formula	symmetry	functional	result
ScLi2KCl6	R3	DFT (r2SCAN)	magnitude of the Sc quadrupole coupling constant 0.253 MHz; highest-frequency Sc NQR line 0.054 MHz
La6As2N	P21/c	r2SCAN+rVV10	average atomic basin volume of lanthanum from Bader analysis 29.0 Å^3; average atomic basin volume of arsenic from Bader analysis 32.2 Å^3; average atomic basin volume of nitrogen from Bader analysis 14.6 Å^3
CuY2Sb4	P-4m2	r2SCAN+rVV10	K0 75 GPa
Na3LiZnTeO6	C2	DFT (r2SCAN)	hole effective mass at 5° from the a axis 6.1 m_e; hole effective mass along b 6.3 m_e; hole effective mass at 5° from the c* axis 18 m_e
Ga2PtPdCa	I-4m2	DFT (r2SCAN)	per-atom electron population of the occupied Ga(4p) states 2.4; normalized first moment of the occupied Ga 4p projected density of states about EF -3.17 eV
L12 Ni3Fe	-	DFT (r2SCAN)	real relative permittivity (n² − k²) at 633 nm -15; imaginary part of the dielectric function at 633 nm 35
KCaF3 (potassium calcium fluoride)	Pnma	DFT (r2SCAN)	per-atom electron population of the occupied K(3p) states 6.0; occupied K 3p band centre relative to the VBM -9.36 eV; per-atom electron population of the occupied F(2p) states 5.8; occupied F 2p band centre relative to the VBM -0.58 eV
WTi5	P-62m	DFT (r2SCAN)	Vzz(W) 1.75 ×10²¹ V/m²; EFG asymmetry parameter η at the W site 0.00
Ag8As	I4/mmm	DFT (r2SCAN)	volume-specific absorption cross-section σ_abs/V of a small sphere in H₂O (400–700 nm) 22 μm²/μm³; volume-specific absorption cross-section σ_abs/V of a small sphere in H₂O (700–1350 nm) 2.9 μm²/μm³
Ga3PtSc2YGe2	Amm2	DFT (r2SCAN)	density of states at the Fermi level 0.43 per eV per atom
FeLa15Ge9	P6_3mc	DFT (r2SCAN)	per-atom electron population of the occupied Ge(4s) states 1.4; normalized first moment of the occupied Ge 4s projected density of states about EF -7.87 eV; per-atom electron population of the occupied Ge(4p) states 3.0; normalized first moment of the occupied Ge 4p projected density of states about EF -1.71 eV
TlSb(CO3)2	C2/c	r2SCAN+rVV10 shifted to the HSE06 gap	long-wavelength refractive index 1.90; high-frequency dielectric constant 3.60; real refractive index (589 nm) 1.94; birefringence Δn at long wavelengths 0.161; optical anisotropy Δn (589 nm) 0.174; Abbe number 29